Simulation summary

SiSSe (space group Pmm2) was studied in RPA@r²SCAN, where its energy of formation equals -0.63 eV/atom.

Nb4W2Ta3 intermetallic (space group P-3m1, trigonal) was studied in GGA-PBEsol, where its energy of formation equals -0.02 eV/atom.

Ga6Al2P5Sb3 (space group R3m) was studied in PET-OMAD-S (machine-learned potential), where its energy of formation equals -0.23 eV/atom.

Within r²SCAN, CoCu7 (space group Fm-3m) (remark: not the ground state; doubtful) is found to have an energy of formation of 0.07 eV/atom.

Within GGA-PBEsol, Ca2SiTe4 (space group P21/m) is found to have an energy of formation of -0.85 eV/atom.

Within rVV10, C7H5Sb (space group Pc) (remark: doubtful: the cell isn't fully relaxed) is found to have an energy of formation of 0.26 eV/atom.

Within r²SCAN+rVV10, TaPtSi (tantalum platinum silicide) (space group F-43m, cubic) is found to have an energy of formation of -0.35 eV/atom.

Within LDA, Mg4Au3In intermetallic (space group R-3m, rhombohedral) (remark: doubtful: it includes the strain energy of another functional's geometry) is found to have an energy of formation of -0.52 eV/atom.

Within PET-OMAD-S+D3(BJ) (machine-learned potential), Sr6N2BiSb (space group Fm-3m) is found to have an energy of formation of -1.09 eV/atom.

Within GGA-PBEsol, Ga3AlAsBi3 (space group Pmm2, orthorhombic) is found to have an energy of formation of -0.01 eV/atom.

Cs2GeClBr3 (space group Immm, orthorhombic) was studied in vdW-DF-C09 (remark: doubtful: it includes the strain energy of another functional's geometry), where its energy of formation equals -1.81 eV/atom.

Within PET-OMat-S (machine-learned potential), YCu2Ni2In intermetallic (space group P-4m2, tetragonal) is found to have an energy of formation of -0.32 eV/atom.